δ-HfN(001), slab thickness = 11.4 Å | DFT-PBE | average DOS within approximately ±0.2 eV of the Fermi level: 0.307 states/eV per atom
YNi, (001) film, about 11 Å thick | DFT-r2SCAN | average DOS within approximately ±0.2 eV of the Fermi level: 0.559 states/eV per atom
BiInSb₂Te₆ in Cm, 2D sheet, 2-layer slab | PBE+D3(BJ) | mean distance to the closest neighbouring atom: 3.002 angstrom | vertical distance between the top and bottom atoms: 17.39 angstrom | average interlayer distance d: 9.987 angstrom
BaPb₃(0001) in R3̄m, slab thickness = 5.7 Å | DFT-r2SCAN | electron work function: 2.55 eV